{"formula": "MnAu2Zn", "case": "(110) film, about 9 Å thick, with Ag for the outermost Au", "xc": "r²SCAN", "calculated band gap [eV]": 0.00}